Relaxed structures from a DFT study of interstitial C near the interface of nitrided SiO2 on the polar faces of 4H-SiC

They can include metastable forms and reference structures, such as a clean host or a free molecule. Learned potentials proposed many of the starting structures, and made any amorphous part.

A periodic cell (C84H3N13O62Si122, charge -2), relaxed in r2SCAN:
284
Lattice="11.0972 0 0 -0.4268 11.089 0 -0.4669 -0.38 26.8402" pbc="T T T"
C 8.014 0.683 0.571
C 2.053 2.039 0.727
C 0.176 7.915 0.715
C 10.158 2.919 0.831
C 6.401 6.504 0.793
C 1.253 5.037 0.907
C 3.451 7.19 0.915
N 8.402 8.771 0.927
N 5.438 9.528 0.931
N 10.577 10.946 0.936
N 5.046 1.352 0.956
N 7.129 3.581 1.006
N 4.236 4.235 1.013
N 9.284 5.781 1.044
N 2.499 10.275 0.964
Si 2.049 8.48 1.096
Si 9.765 1.111 1.329
Si 10.076 9.26 1.347
Si 7.125 9.975 1.287
Si 1.626 0.3 1.384
Si 6.708 1.881 1.379
Si 3.793 2.56 1.38
Si 0.8 3.318 1.444
Si 5.873 4.762 1.448
Si 8.097 7.049 1.422
Si 5.08 7.805 1.393
Si 4.16 10.727 1.384
Si 8.806 4.112 1.462
Si 2.998 5.507 1.461
Si -0.12 6.23 1.486
C 9.712 1.12 3.243
C 2.012 8.502 3.227
C 7.164 10.017 3.227
C 1.604 0.367 3.281
C 6.739 1.839 3.276
C 3.739 2.569 3.29
C 0.777 3.318 3.321
C 8.862 4.07 3.335
C 5.89 4.815 3.329
C 2.92 5.536 3.343
C -0.086 6.275 3.345
C 8.016 7.043 3.312
C 5.055 7.768 3.297
C 10.15 9.232 3.257
C 4.173 10.717 3.283
Si 6.301 0.119 3.9
Si 3.315 0.848 3.908
Si 0.331 1.59 3.902
Si 8.436 2.338 3.911
Si 5.452 3.077 3.913
Si 2.485 3.817 3.936
Si 10.583 4.552 3.938
Si 7.588 5.317 3.94
Si 4.615 6.052 3.931
Si 1.634 6.8 3.897
Si 9.727 7.525 3.922
Si 6.74 8.287 3.905
Si 3.717 8.985 3.87
Si 0.766 9.714 3.881
Si 8.869 10.475 3.873
C 6.301 0.127 5.812
C 3.314 0.862 5.815
C 0.324 1.599 5.805
C 8.437 2.341 5.813
C 5.457 3.083 5.814
C 2.472 3.82 5.829
C 10.576 4.56 5.828
C 7.584 5.316 5.832
C 4.609 6.051 5.829
C 1.616 6.783 5.817
C 9.717 7.528 5.821
C 6.734 8.275 5.817
C 3.736 8.995 5.803
C 0.749 9.732 5.803
C 8.861 10.474 5.788
Si 1.604 0.359 6.412
Si 9.715 1.102 6.411
Si 6.73 1.849 6.43
Si 3.75 2.588 6.425
Si 0.761 3.325 6.423
Si 8.86 4.076 6.42
Si 5.877 4.815 6.436
Si 2.899 5.556 6.424
Si -0.095 6.298 6.419
Si 8.01 7.042 6.438
Si 5.02 7.778 6.43
Si 2.031 8.506 6.428
Si 10.145 9.252 6.424
Si 7.156 9.992 6.428
Si 4.163 10.715 6.425
C 1.605 0.361 8.304
C 9.711 1.1 8.3
C 6.727 1.857 8.33
C 3.754 2.597 8.314
C 0.756 3.331 8.315
C 8.849 4.083 8.303
C 5.87 4.815 8.335
C 2.898 5.557 8.317
C -0.111 6.303 8.309
C 8.004 7.038 8.339
C 5.013 7.773 8.335
C 2.025 8.506 8.344
C 10.139 9.255 8.33
C 7.148 9.991 8.331
C 4.16 10.722 8.335
Si -0.096 -0.11 8.948
Si 2.054 2.075 8.903
Si 10.114 2.834 8.884
Si 7.152 3.588 8.95
Si 1.184 5.091 8.905
Si 9.29 5.8 8.947
Si 8.007 0.625 8.95
Si 5.016 1.361 8.954
Si 4.163 4.323 8.96
Si 6.291 6.542 8.958
Si 3.307 7.276 8.969
Si 0.312 8.017 8.963
Si 8.432 8.768 8.955
Si 5.439 9.491 8.961
Si 2.449 10.23 8.966
C 10.102 2.835 10.739
C 2.059 2.068 10.772
C 1.18 5.105 10.773
C -0.094 -0.097 10.86
C 8.004 0.633 10.854
C 5.008 1.365 10.856
C 7.154 3.597 10.851
C 4.161 4.327 10.876
C 9.287 5.799 10.856
C 6.288 6.544 10.86
C 3.294 7.27 10.885
C 0.294 8.016 10.88
C 8.429 8.778 10.854
C 5.428 9.484 10.869
C 2.438 10.228 10.886
Si 0.747 3.334 11.172
Si 1.604 0.395 11.517
Si 9.725 1.143 11.453
Si 6.715 1.873 11.456
Si 3.719 2.6 11.478
Si 8.881 4.064 11.455
Si 5.879 4.822 11.491
Si 2.858 5.541 11.505
Si -0.106 6.276 11.504
Si 8.003 7.046 11.451
Si 4.999 7.752 11.509
Si 1.998 8.496 11.504
Si 10.132 9.28 11.489
Si 7.134 9.998 11.47
Si 4.153 10.725 11.478
C 0.745 3.331 12.899
C 6.695 1.886 13.327
C 8.006 7.059 13.317
C 9.737 1.174 13.356
C 3.699 2.613 13.391
C 8.912 4.054 13.38
C 5.912 4.835 13.409
C 2.833 5.508 13.447
C 4.976 7.727 13.437
C 1.975 8.49 13.393
C 10.12 9.316 13.4
C 7.119 10.01 13.361
C 4.145 10.714 13.373
C 1.602 0.42 13.514
C -0.118 6.255 13.463
Si 0.369 1.842 13.922
Si 8.417 2.362 13.943
Si 2.224 3.74 13.911
Si -0.363 4.387 13.924
Si 7.668 5.333 13.94
Si 6.263 0.162 13.958
Si 3.343 0.891 14.025
Si 5.434 3.131 14.004
Si 9.684 7.585 13.967
Si 6.708 8.265 13.99
Si 3.689 8.987 13.953
Si 8.813 10.557 13.96
Si 4.559 5.968 14.066
Si 1.575 6.74 14.103
Si 0.722 9.75 14.087
C 0.747 3.306 15.221
H 6.721 8.259 15.471
O 8.396 2.196 15.584
O 7.941 5.46 15.558
O 3.481 8.953 15.577
O 8.558 10.745 15.597
N 6.304 0.413 15.701
O 3.646 0.976 15.652
O 4.549 5.688 15.706
N 9.495 7.787 15.673
N 5.389 3.112 15.765
N 0.724 9.446 15.836
N 1.63 6.813 15.882
Si 7.923 0.759 16.205
Si 5.067 1.473 16.308
H 0.733 3.281 16.311
Si 2.122 8.458 16.32
Si 8.969 6.342 16.446
Si 5.016 4.507 16.741
O 10.34 5.465 16.71
Si 10.453 8.791 16.705
Si 0.597 6.275 17.189
O 6.118 5.202 17.712
O 8.193 6.82 17.75
O 0.016 7.706 17.726
O 7.89 0.877 17.778
O 3.922 3.945 17.834
O 2.57 8.469 17.847
O 9.688 9.675 17.824
O 4.92 1.53 17.922
Si 6.855 6.381 18.536
O 1.142 5.672 18.604
O 0.265 0.638 18.687
Si 3.981 2.595 18.748
O 5.932 7.701 18.72
O 2.486 2.002 18.853
Si 9.976 10.503 19.18
Si 7.591 0.417 19.292
Si 2.432 8.886 19.394
O 6.015 10.357 19.354
O 2.051 10.463 19.4
Si 1.673 0.781 19.488
O 8.993 -0.174 19.786
Si 5.509 8.857 19.786
O 7.416 5.807 19.92
Si 0.646 6.385 20.029
O 3.917 8.81 20.012
O 7.382 1.788 20.109
O 10.095 6.25 20.073
O 1.384 7.857 20.084
O 4.562 2.78 20.226
O -0.4 9.882 20.519
Si 8.784 5.546 20.755
O 8.918 3.915 20.869
O 1.284 1.017 21.049
O 6.189 8.458 21.183
Si 7.877 2.752 21.332
O 1.117 5.614 21.351
Si 5.11 2.649 21.748
Si 0.587 -0.284 21.765
O 6.509 3.471 21.834
O 5.537 1.132 22.158
O 8.517 6.189 22.191
O 7.619 10.38 22.161
O 8.552 1.847 22.493
Si 6.586 9.201 22.555
O 10.488 0.141 22.734
O 1.279 10.096 22.658
O 3.971 3.121 22.754
Si 8.927 0.348 22.997
Si 1.31 5.88 22.958
O 2.279 7.133 23.157
O 5.321 9.878 23.28
Si 5.296 0.311 23.543
O 1.922 4.48 23.474
Si 7.695 6.577 23.517
O 7.28 8.135 23.504
O 6.392 5.647 23.697
O -0.129 6.122 23.677
O 3.722 0.412 23.771
Si 2.085 10.458 24.029
Si 3.183 3.693 24.053
O 4.446 7.155 24.52
O 8.595 0.024 24.561
O 2.739 9.152 24.57
Si 2.853 7.524 24.708
O 6.139 0.912 24.812
Si 5.255 5.824 24.843
O 8.638 6.444 24.785
O 4.296 4.526 24.865
O 2.574 2.576 25.049
O 1.546 0.136 25.077
Si 10.161 6.042 25.081
O -0.077 2.097 25.233
O 8.285 2.374 25.382
Si 7.604 0.878 25.544
O 10.046 4.454 25.479
O 1.948 6.28 25.505
Si 1.422 1.633 25.686
Si 9.757 2.91 25.854
O -0.477 7.197 26.144
O 6.099 5.966 26.215
C 2.409 7.326 26.451
H 0.855 4.697 26.658

A periodic cell (C84H3N13O62Si122, charge -2), relaxed in r2SCAN:
284
Lattice="11.0972 0 0 -0.4268 11.089 0 -0.4669 -0.38 26.8402" pbc="T T T"
C 2.726 7.588 0.067
C 8.019 0.687 0.573
C 3.825 6.934 0.649
C 2.057 2.07 0.73
C 0.057 8.003 0.709
C 10.176 2.948 0.827
C 6.485 6.455 0.834
C 1.321 5.07 0.871
N 8.362 8.787 0.93
N 5.436 9.523 0.927
N 10.552 10.99 0.931
N 5.063 1.318 0.95
N 7.173 3.562 1.004
N 4.321 4.131 1.011
N 9.341 5.798 1.035
N 2.457 10.344 0.969
Si 1.873 8.639 1.175
Si 9.761 1.146 1.335
Si 10.01 9.315 1.336
Si 7.105 9.988 1.298
Si 1.59 0.362 1.399
Si 6.722 1.869 1.382
Si 3.822 2.513 1.391
Si 0.823 3.355 1.437
Si 3.132 5.441 1.381
Si 8.137 7.045 1.431
Si 5.17 7.773 1.381
Si 4.166 10.715 1.387
Si 8.834 4.132 1.463
Si 5.925 4.731 1.459
Si -0.068 6.269 1.468
C 2.039 8.484 3.15
C 9.714 1.137 3.245
C 10.153 9.247 3.245
C 7.172 10.025 3.232
C 1.601 0.382 3.284
C 6.747 1.84 3.276
C 3.749 2.554 3.296
C 0.791 3.331 3.311
C 8.882 4.08 3.333
C 5.914 4.806 3.334
C 2.95 5.528 3.296
C -0.06 6.285 3.327
C 8.042 7.044 3.313
C 5.088 7.769 3.291
C 4.177 10.714 3.279
Si 3.747 8.981 3.846
Si 6.307 0.123 3.897
Si 3.319 0.842 3.912
Si 0.333 1.606 3.9
Si 8.441 2.35 3.912
Si 5.463 3.074 3.917
Si 2.503 3.82 3.921
Si 10.6 4.564 3.93
Si 7.607 5.32 3.939
Si 4.638 6.05 3.912
Si 1.665 6.774 3.854
Si 9.746 7.532 3.916
Si 6.766 8.29 3.905
Si 0.775 9.721 3.853
Si 8.872 10.49 3.875
C 6.309 0.129 5.809
C 3.322 0.86 5.813
C 0.332 1.606 5.801
C 8.445 2.347 5.811
C 5.466 3.083 5.814
C 2.486 3.822 5.817
C 10.589 4.567 5.819
C 7.597 5.32 5.83
C 4.623 6.05 5.815
C 1.635 6.788 5.785
C 9.733 7.532 5.812
C 6.749 8.279 5.815
C 3.743 8.993 5.781
C 0.766 9.726 5.775
C 8.873 10.481 5.786
Si 1.613 0.359 6.401
Si 9.724 1.109 6.41
Si 6.738 1.851 6.429
Si 3.76 2.588 6.421
Si 0.774 3.331 6.416
Si 8.872 4.081 6.417
Si 5.889 4.816 6.431
Si 2.914 5.558 6.41
Si -0.077 6.302 6.406
Si 8.024 7.044 6.434
Si 5.033 7.776 6.417
Si 2.046 8.503 6.414
Si 10.158 9.254 6.414
Si 7.166 9.995 6.426
Si 4.171 10.714 6.418
C 1.612 0.358 8.294
C 9.72 1.101 8.297
C 6.736 1.856 8.329
C 3.763 2.595 8.31
C 0.766 3.331 8.308
C 8.861 4.084 8.299
C 5.88 4.814 8.329
C 2.908 5.557 8.305
C -0.097 6.303 8.298
C 8.016 7.038 8.335
C 5.023 7.772 8.324
C 2.035 8.504 8.33
C 10.152 9.255 8.321
C 7.158 9.992 8.327
C 4.169 10.718 8.328
Si -0.087 -0.111 8.944
Si 8.016 0.625 8.949
Si 5.026 1.358 8.95
Si 2.062 2.073 8.898
Si 10.125 2.834 8.881
Si 7.161 3.588 8.946
Si 1.195 5.089 8.898
Si 9.302 5.8 8.941
Si 4.173 4.321 8.953
Si 6.301 6.542 8.951
Si 3.317 7.274 8.96
Si 0.323 8.017 8.956
Si 8.444 8.768 8.95
Si 5.449 9.489 8.956
Si 2.458 10.227 8.96
C 10.11 2.833 10.737
C 2.066 2.064 10.767
C 7.162 3.594 10.848
C 1.188 5.101 10.767
C -0.086 -0.101 10.858
C 8.013 0.629 10.852
C 5.017 1.359 10.852
C 4.168 4.323 10.87
C 9.297 5.797 10.85
C 6.297 6.541 10.854
C 3.302 7.267 10.877
C 0.303 8.014 10.874
C 8.438 8.776 10.85
C 5.436 9.48 10.865
C 2.446 10.223 10.881
Si 0.756 3.331 11.17
Si 8.012 7.044 11.445
Si 1.614 0.391 11.515
Si 9.732 1.141 11.452
Si 6.723 1.869 11.454
Si 3.725 2.593 11.473
Si 8.888 4.061 11.452
Si 5.885 4.818 11.485
Si 2.864 5.538 11.498
Si -0.097 6.274 11.498
Si 5.006 7.749 11.503
Si 2.006 8.491 11.499
Si 10.141 9.277 11.486
Si 7.142 9.995 11.467
Si 4.159 10.721 11.476
C 0.751 3.327 12.899
C 6.7 1.883 13.327
C 8.01 7.056 13.313
C 9.742 1.171 13.356
C 3.704 2.609 13.388
C 8.916 4.052 13.38
C 5.914 4.83 13.404
C 2.836 5.504 13.439
C 4.981 7.722 13.433
C 1.98 8.486 13.393
C 10.127 9.312 13.402
C 7.126 10.007 13.36
C 4.15 10.707 13.374
C 1.607 0.416 13.514
C -0.115 6.252 13.458
Si 0.374 1.837 13.923
Si 8.422 2.359 13.94
Si 2.231 3.737 13.91
Si -0.36 4.384 13.921
Si 7.668 5.33 13.932
Si 6.268 0.157 13.957
Si 3.348 0.886 14.019
Si 5.435 3.126 13.999
Si 9.687 7.581 13.962
Si 6.713 8.262 13.984
Si 3.695 8.98 13.953
Si 8.819 10.554 13.961
Si 4.56 5.962 14.059
Si 1.577 6.731 14.091
Si 0.728 9.746 14.087
C 0.752 3.305 15.221
H 6.724 8.255 15.466
O 8.399 2.195 15.585
O 7.921 5.462 15.555
O 3.486 8.931 15.581
O 8.563 10.742 15.601
N 6.309 0.409 15.704
O 3.648 0.969 15.651
O 4.541 5.682 15.702
N 9.495 7.784 15.674
N 5.386 3.106 15.764
N 0.733 9.431 15.842
N 1.62 6.792 15.878
Si 7.928 0.757 16.205
Si 5.069 1.467 16.304
H 0.738 3.281 16.311
Si 2.126 8.431 16.315
Si 8.952 6.34 16.439
Si 5.001 4.497 16.733
O 10.317 5.455 16.707
Si -0.637 8.781 16.705
Si 0.579 6.257 17.176
O 6.097 5.193 17.713
O 8.177 6.813 17.749
O 0.011 7.688 17.731
O 7.898 0.874 17.784
O 3.905 3.931 17.831
O 2.573 8.411 17.848
O 9.711 9.671 17.833
O 4.921 1.525 17.923
Si 6.83 6.379 18.521
O 1.095 5.639 18.604
Si 3.977 2.584 18.746
O 5.906 7.7 18.704
O 0.241 0.646 18.75
O 2.491 1.969 18.875
Si 9.966 10.485 19.201
Si 7.579 0.399 19.287
O 5.984 10.355 19.338
Si 2.417 8.843 19.386
O 2.017 10.414 19.376
Si 1.675 0.75 19.508
O 8.966 -0.224 19.79
Si 5.489 8.854 19.771
O 7.37 5.817 19.922
Si 0.595 6.361 20.014
O 3.897 8.791 20.025
O 7.364 1.755 20.13
O 10.044 6.262 20.094
O 1.377 7.81 20.099
O 4.551 2.787 20.231
O -0.409 9.855 20.543
O 8.881 3.908 20.845
Si 8.73 5.538 20.756
O 1.338 0.956 21.088
O 6.189 8.469 21.165
Si 7.86 2.738 21.335
O 1.037 5.553 21.34
Si 5.079 2.655 21.758
Si 0.165 10.764 21.79
O 6.493 3.448 21.86
O 5.454 1.131 22.185
O 8.441 6.127 22.214
O 7.586 10.419 22.167
O 8.565 1.859 22.499
Si 6.579 9.215 22.536
O 10.485 0.128 22.736
O 1.259 10.037 22.716
O 3.937 3.169 22.752
Si 1.214 5.818 22.932
Si 8.926 0.358 23.008
O 2.266 7.037 23.093
O 5.291 9.854 23.262
O 1.827 4.464 23.54
Si 7.614 6.577 23.52
O 7.293 8.157 23.478
Si 5.28 0.288 23.564
O 6.249 5.744 23.715
O -0.158 6.174 23.711
O 3.711 0.321 23.853
Si 3.142 3.703 24.058
Si 2.025 10.441 24.099
O 8.604 0.025 24.569
Si 2.792 7.535 24.551
O 4.375 7.264 24.651
O 2.568 9.104 24.746
O 6.148 0.892 24.807
O 8.556 6.419 24.786
O 4.175 4.627 24.865
Si 5.176 5.891 24.941
O 2.585 2.552 25.036
O 1.488 0.151 25.101
Si 10.081 6.065 25.1
O -0.072 2.14 25.223
O 8.287 2.373 25.376
O 10.032 4.472 25.463
Si 7.612 0.876 25.557
O 1.891 6.708 25.613
Si 1.409 1.657 25.705
Si 9.75 2.927 25.857
O -0.545 7.23 26.141
O 6.125 5.951 26.238
H 0.866 4.683 26.619

A periodic cell (C84H3N13O62Si122, charge -1, net moment 1 μB), relaxed in r2SCAN:
284
Lattice="11.0972 0 0 -0.4268 11.089 0 -0.4669 -0.38 26.8402" pbc="T T T"
C 8.017 0.695 0.573
C 2.058 2.06 0.736
C 0.178 7.941 0.727
C 10.167 2.938 0.826
C 6.397 6.523 0.806
C 1.27 5.061 0.897
C 3.485 7.16 0.914
N 8.4 8.785 0.922
N 5.435 9.538 0.935
N 10.578 10.968 0.935
N 5.053 1.359 0.96
N 7.141 3.594 0.999
N 4.254 4.227 1.012
N 9.295 5.8 1.033
N 2.496 10.319 0.988
Si 2.042 8.556 1.168
Si 9.766 1.129 1.335
Si 10.071 9.281 1.339
Si 7.126 9.989 1.294
Si 1.617 0.332 1.403
Si 6.717 1.892 1.384
Si 3.802 2.56 1.394
Si 0.806 3.338 1.449
Si 8.101 7.063 1.423
Si 5.092 7.825 1.424
Si 4.168 10.745 1.401
Si 8.817 4.128 1.463
Si 5.888 4.766 1.451
Si 3.023 5.476 1.472
Si -0.115 6.25 1.49
C 9.714 1.132 3.244
C 2.02 8.51 3.217
C 10.153 9.241 3.249
C 7.166 10.026 3.229
C 1.604 0.381 3.291
C 6.744 1.85 3.277
C 3.743 2.575 3.296
C 0.78 3.33 3.321
C 8.867 4.082 3.332
C 5.896 4.825 3.328
C 2.925 5.536 3.346
C -0.08 6.283 3.344
C 8.02 7.051 3.308
C 5.058 7.776 3.31
C 4.178 10.727 3.292
Si 6.307 0.131 3.91
Si 3.318 0.857 3.922
Si 0.33 1.603 3.912
Si 8.439 2.349 3.916
Si 5.457 3.085 3.92
Si 2.488 3.819 3.947
Si 10.586 4.561 3.944
Si 7.593 5.326 3.945
Si 4.621 6.056 3.944
Si 1.639 6.801 3.902
Si 9.73 7.534 3.926
Si 6.748 8.295 3.915
Si 3.727 8.996 3.885
Si 0.764 9.726 3.885
Si 8.871 10.485 3.876
C 6.305 0.133 5.816
C 3.317 0.867 5.82
C 0.325 1.605 5.809
C 8.439 2.347 5.814
C 5.459 3.089 5.816
C 2.474 3.823 5.834
C 10.579 4.565 5.829
C 7.587 5.321 5.832
C 4.612 6.054 5.833
C 1.62 6.789 5.815
C 9.719 7.533 5.819
C 6.737 8.281 5.82
C 3.737 9.001 5.807
C 0.753 9.734 5.8
C 8.865 10.48 5.788
Si 1.606 0.364 6.418
Si 9.717 1.107 6.417
Si 6.733 1.855 6.438
Si 3.753 2.593 6.434
Si 0.762 3.33 6.432
Si 8.862 4.081 6.426
Si 5.881 4.818 6.444
Si 2.902 5.56 6.432
Si -0.093 6.303 6.424
Si 8.013 7.046 6.444
Si 5.023 7.782 6.437
Si 2.034 8.51 6.437
Si 10.148 9.256 6.428
Si 7.159 9.997 6.435
Si 4.167 10.722 6.434
C 1.605 0.363 8.305
C 9.711 1.103 8.302
C 6.728 1.86 8.334
C 3.755 2.599 8.318
C 0.757 3.334 8.318
C 8.851 4.086 8.304
C 5.871 4.817 8.337
C 2.899 5.56 8.319
C -0.109 6.306 8.309
C 8.005 7.04 8.341
C 5.015 7.775 8.336
C 2.026 8.508 8.345
C 10.141 9.257 8.33
C 7.149 9.994 8.333
C 4.162 10.724 8.338
Si 2.055 2.076 8.909
Si 10.114 2.836 8.89
Si 1.185 5.093 8.909
Si -0.096 -0.108 8.954
Si 8.008 0.627 8.957
Si 5.018 1.363 8.96
Si 7.153 3.59 8.956
Si 4.164 4.324 8.965
Si 9.291 5.802 8.951
Si 6.293 6.544 8.963
Si 3.308 7.277 8.974
Si 0.313 8.019 8.968
Si 8.434 8.77 8.96
Si 5.44 9.493 8.967
Si 2.45 10.232 8.972
C 10.101 2.835 10.743
C 2.059 2.067 10.774
C 1.179 5.104 10.774
C -0.094 -0.098 10.864
C 8.004 0.632 10.857
C 5.008 1.364 10.86
C 7.154 3.596 10.854
C 4.16 4.326 10.877
C 9.286 5.799 10.857
C 6.288 6.543 10.862
C 3.293 7.27 10.886
C 0.294 8.016 10.882
C 8.429 8.777 10.857
C 5.429 9.483 10.872
C 2.438 10.228 10.889
Si 0.746 3.333 11.176
Si 1.603 0.393 11.523
Si 9.724 1.143 11.459
Si 6.715 1.872 11.462
Si 3.718 2.598 11.482
Si 8.88 4.064 11.461
Si 5.877 4.82 11.494
Si 2.858 5.539 11.506
Si -0.108 6.275 11.505
Si 8.002 7.045 11.454
Si 4.998 7.751 11.514
Si 1.997 8.495 11.507
Si 10.132 9.279 11.494
Si 7.134 9.997 11.475
Si 4.153 10.724 11.484
C 0.743 3.328 12.902
C 6.695 1.883 13.332
C 8.002 7.055 13.318
C 9.736 1.171 13.361
C 3.697 2.609 13.395
C 8.909 4.052 13.386
C 5.907 4.83 13.409
C 2.831 5.503 13.444
C 4.974 7.723 13.441
C 1.974 8.487 13.395
C 10.119 9.311 13.405
C 7.12 10.007 13.364
C 4.144 10.709 13.378
C 1.6 0.416 13.52
C -0.122 6.252 13.461
Si 0.368 1.839 13.927
Si 8.416 2.359 13.948
Si 2.223 3.737 13.913
Si -0.366 4.384 13.927
Si 7.659 5.33 13.94
Si 6.263 0.158 13.961
Si 3.341 0.886 14.03
Si 5.431 3.126 14.006
Si 9.679 7.58 13.969
Si 6.706 8.262 13.993
Si 3.688 8.982 13.958
Si 8.813 10.553 13.965
Si 4.555 5.963 14.069
Si 1.572 6.734 14.091
Si 0.72 9.744 14.093
C 0.747 3.304 15.224
H 6.718 8.257 15.474
O 8.395 2.192 15.59
O 7.906 5.46 15.56
O 3.476 8.94 15.584
O 8.563 10.739 15.603
N 6.306 0.405 15.704
O 3.645 0.968 15.657
O 4.539 5.677 15.709
N 9.481 7.78 15.677
N 5.385 3.104 15.768
N 0.721 9.428 15.845
N 1.62 6.794 15.869
Si 7.925 0.752 16.207
Si 5.069 1.464 16.308
H 0.735 3.278 16.314
Si 2.118 8.433 16.318
Si 8.943 6.333 16.442
Si 5.001 4.494 16.742
O 10.314 5.448 16.684
Si 10.45 8.772 16.709
Si 0.578 6.247 17.155
O 6.094 5.184 17.728
O 0.01 7.674 17.723
O 7.895 0.862 17.783
O 3.901 3.924 17.832
O 8.178 6.795 17.761
O 2.567 8.41 17.849
O 9.69 9.648 17.838
O 4.926 1.519 17.925
Si 6.83 6.371 18.536
O 1.109 5.618 18.568
O 0.235 0.624 18.724
Si 3.97 2.573 18.74
O 5.905 7.692 18.711
O 2.485 1.953 18.851
Si 9.955 10.474 19.195
Si 7.573 0.39 19.285
O 5.978 10.347 19.344
Si 2.409 8.83 19.389
O 2.006 10.401 19.389
Si 1.664 0.741 19.488
O 8.961 -0.226 19.794
Si 5.48 8.846 19.774
O 7.372 5.821 19.944
O 10.05 6.242 20.037
Si 0.599 6.332 19.974
O 3.889 8.779 20.028
O 7.362 1.752 20.119
O 1.375 7.781 20.09
O 4.536 2.769 20.229
O -0.419 9.852 20.541
Si 8.755 5.528 20.735
O 8.892 3.898 20.837
O 1.311 0.973 21.063
O 6.172 8.46 21.173
Si 7.867 2.73 21.321
O 1.013 5.486 21.289
Si 5.099 2.631 21.738
O 6.5 3.444 21.838
Si 0.154 10.779 21.771
O 5.497 1.111 22.162
O 8.547 6.139 22.204
O 7.608 10.384 22.173
O 8.558 1.844 22.491
Si 6.584 9.195 22.54
O 10.492 0.134 22.745
O 1.264 10.065 22.687
O 3.973 3.123 22.762
Si 1.252 5.786 22.86
O 2.305 7.022 22.911
Si 8.929 0.348 23.001
O 5.317 9.855 23.288
O 1.895 4.466 23.506
Si 7.714 6.568 23.506
O 7.283 8.117 23.473
Si 5.303 0.294 23.551
O 6.416 5.63 23.715
O -0.075 6.157 23.708
O 3.73 0.354 23.824
Si 2.06 10.45 24.05
Si 3.182 3.683 24.052
Si 2.92 7.534 24.315
O 4.493 7.216 24.39
O 8.604 0.024 24.568
O 2.668 9.083 24.578
O 6.149 0.908 24.807
O 4.24 4.607 24.847
Si 5.26 5.856 24.823
O 8.654 6.483 24.788
O 1.549 0.125 25.112
O 2.595 2.565 25.054
Si 10.16 6.051 25.089
O -0.059 2.109 25.232
O 8.294 2.376 25.376
O 2.155 6.631 25.441
Si 7.614 0.88 25.547
O 10.051 4.458 25.453
Si 1.43 1.636 25.703
Si 9.764 2.913 25.849
O 6.03 6.071 26.213
O -0.387 7.161 26.151
H 0.852 4.688 26.646
C 2.354 7.362 26.598
